{"compound": "tetragonal palladium monoxide", "method": "HSE06+SOC", "Seebeck coefficient at zero doping and T = 600 K [μV K⁻¹]": 106, "Seebeck coefficient at zero doping and T = 900 K [μV K⁻¹]": 65}
{"compound": "CsFeMo2O8", "space_group": "P-3m1", "method": "r²SCAN+SOC", "iron orbital moment m_orb for S ∥ a [μ_B]": 0.010, "iron orbital moment m_orb for the [0.50 1 0.08] spin direction [μ_B]": 0.010}
{"compound": "BaSc2Si3O10", "space_group": "P21/m", "system": "Ba vacancy", "method": "DD-RSH-CAM", "double donor level (+2/+1) above E_v [eV]": 1.68}
{"compound": "AsNbO5", "space_group": "P4/n", "system": "substitutional Pr impurity at the Nb site (PrNb), in the growth that favours it most", "method": "r²SCAN with HSE06 band edges", "E_form at the VBM (q = +1) [eV]": 4.33, "E_form at the VBM (q = -1) [eV]": 7.34, "E_form at the VBM (q = -2) [eV]": 9.29}